First-principles data

CsK3F4 (No. 221) | PBE+D3(BJ) | V/N: 22.0 Å^3/atom
B1 calcium monotelluride, under biaxial strain of -3% in the (111) plane, other dimensions fixed | TPSS | calculated minimum direct band gap: 2.524 eV